DFT results

interstitially incorporated Ir in amorphous La2Hf2O7, charge state +1, averaged over cells by HSE06 on r²SCAN geometries (remark: not checked against measurements; a learned potential made the glass; a lower path may be missing) => diffusion barrier for 10 Å of travel starting at the global-minimum site 2.75 eV
interstitially incorporated Rh in amorphous TiO2, charge state +3, averaged over cells by HSE06 on r²SCAN geometries (remark: not checked against measurements; a learned potential made the glass) => diffusion barrier for 10 Å of travel starting at the global-minimum site 3.39 eV
an extra Ge atom in amorphous silicon oxycarbide with 9% C and no H, charge 0, mean over cells by DD-PBE0 on r²SCAN geometries (remark: not checked against measurements; the glass is a bond-switching model; an electronic state is unsure) => diffusion barrier for 10 Å of travel starting at the global-minimum site 3.28 eV
one Ag atom dissolved in the fluorosilicate dielectric (SiOF) with 7% F, charge state +1, averaged over cells by PBEsol on r²SCAN geometries (remark: not checked against measurements; the glass is a bond-switching model) => diffusion barrier for 10 Å of travel starting at the global-minimum site 0.46 eV
ordinary-density a-SiO2 from a bond-switching model, with one extra Mo atom, charge state 0, averaged over cells by HSE06 on r²SCAN geometries (remark: not checked against measurements; the glass is a bond-switching model) => diffusion barrier for 10 Å of travel starting at the global-minimum site 2.17 eV
one extra Ni atom in carbon-doped silicon oxide (SiCOH) with a 1:3 methyl-to-Si ratio, charge state 0, averaged over cells by DFT-r2SCAN (remark: not checked against measurements; the glass is a bond-switching model) => diffusion barrier for 10 Å of travel starting at the global-minimum site 1.33 eV
interstitially incorporated Ni in amorphous MgAl2O4, charge state 0, averaged over cells by DD-PBE0 on r²SCAN geometries (remark: not checked against measurements; a learned potential made the glass; an electronic state is unsure) => diffusion barrier for 10 Å of travel starting at the global-minimum site 2.28 eV
interstitially incorporated La in amorphous Si4O5N2, charge state +1, averaged over cells by DFT-r2SCAN (remark: not checked against measurements; a learned potential made the glass; a lower path may be missing) => diffusion barrier for 10 Å of travel starting at the global-minimum site 4.12 eV
interstitially incorporated Rh in H-containing amorphous SiBCN (8% H), charge state +1, averaged over cells by PBEsol on r²SCAN geometries (remark: not checked against measurements; the glass is a bond-switching model; the guest binds to a flaw of the glass in some cells; charge or spin leaves the guest in some cells; an electronic state is unsure; a saddle is unconfirmed) => diffusion barrier for 10 Å of travel starting at the global-minimum site 3.29 eV
ordinary-density a-SiO2 from a bond-switching model, with one extra Ir atom, charge state 0, averaged over cells by DD-PBE0 on r²SCAN geometries (remark: not checked against measurements; the glass is a bond-switching model) => diffusion barrier for 10 Å of travel starting at the global-minimum site 2.13 eV
extra Ir atom in H-free amorphous silicon oxycarbide with 9% C, charge state +1, averaged over cells by DFT-r2SCAN (remark: not checked against measurements; the glass is a bond-switching model) => diffusion barrier for 10 Å of travel starting at the global-minimum site 4.01 eV
interstitial Y in a-C:H (36 at.% H), charge state +1, averaged over cells by r²SCAN+rVV10 on r²SCAN geometries (remark: not checked against measurements; the glass is a bond-switching model; may be too low, as a lower state was found; a lower path may be missing; an electronic state is unsure) => diffusion barrier for 10 Å of travel starting at the global-minimum site 2.67 eV
interstitially incorporated Ru in amorphous SnO2, charge state +4, averaged over cells by DD-PBE0 on r²SCAN geometries (remark: not checked against measurements; a learned potential made the glass; charge or spin leaves the guest in some cells; an electronic state is unsure; a saddle is unconfirmed; a lower path may be missing) => diffusion barrier for 10 Å of travel starting at the global-minimum site 8.19 eV
interstitially incorporated Ge in amorphous Zr2Al2O7, charge state +2, averaged over cells by HSE06 on r²SCAN geometries (remark: not checked against measurements; a learned potential made the glass; a lower path may be missing) => diffusion barrier for 10 Å of travel starting at the global-minimum site 2.93 eV